HCHO adsorbed on Ru(0001) precovered with 1.3 dmpd per nm² (1.59 nm² cell, dmpd: 2,4-dimethylpentadienyl) was studied in rev-vdW-DF2, where its shortest interfacial C–Ru bond, adsorbate C to surface Ru equals 2.14 angstrom, its shortest interfacial O–Ru bond, adsorbate O to surface Ru equals 2.15 angstrom, its maximum C-H bond length within the adsorbate equals 1.11 angstrom and its r(C–O) within the adsorbate equals 1.42 angstrom.